Computed values

According to r²SCAN+rVV10, a 4-atom Ti cluster on bare WC(0001), ending in W (unreacted with the surface) (remark: this method missed its lab check; the program warned about an electronic state) has an energy of the heaped or upright form less the flat-lying form of 2.14 eV.

According to HSE06+D3(BJ)//r²SCAN+rVV10, a 2-atom cluster of silver on an α-cristobalite SiO$_{2}$(101) slab terminated with 4.9 single silanols nm⁻² (no reaction with the surface) (remark: the same calculation in r2SCAN+rVV10 missed its lab check; the flat form isn't level) has an energy of the heaped or upright form less the flat-lying form of -0.02 eV.

At the PBEsol level, cluster of 6 Au atoms on Cu(111) (no reaction with the surface) (remark: the same calculation in r2SCAN+rVV10 missed its lab check; a larger cell may hold a lower, longer shape) shows an energy of the heaped or upright form less the flat-lying form of 0.40 eV.

At the r²SCAN+rVV10 level, cluster of 4 Pt atoms on W(110) (no reaction with the surface) (remark: this method missed its lab check) shows an energy of the heaped or upright form less the flat-lying form of 2.29 eV.

At the RPBE level, a 4-atom Ag cluster on Ru(0001), with a quarter layer of O in hcp hollows (2×2) (unreacted with the surface) (remark: the same calculation in r2SCAN+rVV10 missed its lab check) shows an energy of the heaped or upright form less the flat-lying form of -0.12 eV.

According to PBEsol, the clean RuAl(110) surface with an adsorbed Mo_6 cluster (no reaction with the surface) (remark: the same calculation in r2SCAN+rVV10 missed its lab check) has an energy of the heaped or upright form less the flat-lying form of 0.65 eV.

At the rev-vdW-DF2 level, Co_4/β-Si$_{3}$N$_{4}$(0001) (bare surface) (no reaction with the surface) (remark: the same calculation in r2SCAN+rVV10 missed its lab check; an atom lies within the surface; the surface is metastable, as it has a lower form) shows an energy of the heaped or upright form less the flat-lying form of 0.39 eV.

According to r²SCAN+rVV10, a 4-atom Cu cluster on bare InP(110) (unreacted with the surface) (remark: this method missed its lab check; an atom lies within the surface; rests on an intact structure that is metastable against reacting with the surface) has an energy of the heaped or upright form less the flat-lying form of -0.35 eV.

At the PBEsol level, In_6 on hydroxylated α-Al$_{2}$O$_{3}$(0001) (15.3 bridging OH nm⁻²) (no reaction with the surface) (remark: the same calculation in r2SCAN+rVV10 missed its lab check; the flat form isn't level) shows an energy of the heaped or upright form less the flat-lying form of -0.21 eV.

At the r²SCAN+rVV10 level, a cluster of 3 Ta atoms on a single layer of 1T-HfS$_{2}$ (no reaction with the surface) (remark: this method missed its lab check; a much lower form may have been missed; rests on an intact structure that is metastable against reacting with the surface) shows an energy of the heaped or upright form less the flat-lying form of 0.26 eV.

According to RPBE, the clean RuO$_{2}$(110) surface with an adsorbed Co_6 cluster (no reaction with the surface) (remark: the same calculation in r2SCAN+rVV10 missed its lab check; the slab's magnetism may be an artefact) has an energy of the heaped or upright form less the flat-lying form of -0.08 eV.

At the r²SCAN+rVV10 level, a 2-atom Sn cluster on Co(0001) (unreacted with the surface) (remark: this method missed its lab check) shows an energy of the heaped or upright form less the flat-lying form of 2.46 eV.

According to r²SCAN+rVV10, a cluster of 3 Mo atoms on Si(111) with each top Si atom bonded to one CH$_{3}$ (no reaction with the surface) (remark: this method missed its lab check; rests on an intact structure that is metastable against reacting with the surface; the flat form isn't level) has an energy of the heaped or upright form less the flat-lying form of -0.07 eV.

According to r²SCAN+rVV10, In_4 cluster on TiN(111) with O at 100% of the next-layer N sites (no reaction with the surface) (remark: this method missed its lab check; an idealized termination) has an energy of the heaped or upright form less the flat-lying form of 0.83 eV.

At the HSE06+D3(BJ)//r²SCAN+rVV10 level, a supported Ni_2 cluster on a single layer of WSe$_{2}$ (no reaction with the surface) (remark: the same calculation in r2SCAN+rVV10 missed its lab check; an atom lies within the surface; the flat form isn't level) shows an energy of the heaped or upright form less the flat-lying form of 0.20 eV.

At the r²SCAN+rVV10 level, a 2-atom Rh cluster on bare ZrN(100) (unreacted with the surface) (remark: this method missed its lab check; the program warned about an electronic state) shows an energy of the heaped or upright form less the flat-lying form of 2.36 eV.

According to rev-vdW-DF2, the clean MgO(100) surface with an adsorbed Ta_6 cluster (no reaction with the surface) (remark: the same calculation in r2SCAN+rVV10 missed its lab check; the program warned about an electronic state; the flat form isn't level) has an energy of the heaped or upright form less the flat-lying form of -1.89 eV.

At the r²SCAN+rVV10 level, a supported Rh_3 cluster on a single layer of WS$_{2}$ (no reaction with the surface) (remark: this method missed its lab check) shows an energy of the heaped or upright form less the flat-lying form of 0.42 eV.

At the RPBE level, cluster of 5 Ir atoms on Ag(111) (no reaction with the surface) (remark: the same calculation in r2SCAN+rVV10 missed its lab check; rests on an intact structure that is metastable against reacting with the surface) shows an energy of the heaped or upright form less the flat-lying form of 0.28 eV.

According to r²SCAN+rVV10, the clean GaAs(110) surface with an adsorbed Al_6 cluster (no reaction with the surface) (remark: this method missed its lab check; the flat form isn't level) has an energy of the heaped or upright form less the flat-lying form of 0.56 eV.

At the rev-vdW-DF2 level, a supported Pt_5 cluster on a single layer of MoS$_{2}$ (no reaction with the surface) (remark: the same calculation in r2SCAN+rVV10 missed its lab check) shows an energy of the heaped or upright form less the flat-lying form of -1.18 eV.

According to PBEsol, a 6-atom W cluster on bare θ-TaN(0001), ending in Ta (unreacted with the surface) (remark: the same calculation in r2SCAN+rVV10 missed its lab check; a larger cell may hold a lower, longer shape) has an energy of the heaped or upright form less the flat-lying form of 0.77 eV.

At the r²SCAN+rVV10 level, Fe6 cluster adsorbed on graphene (no reaction with the surface) (remark: this method missed its lab check) shows an energy of the heaped or upright form less the flat-lying form of -2.30 eV.

At the r²SCAN+rVV10 level, cluster of 4 Ru atoms on Rh(111) (no reaction with the surface) (remark: this method missed its lab check; the slab's magnetism may be an artefact; its magnetic state differs between methods) shows an energy of the heaped or upright form less the flat-lying form of 1.38 eV.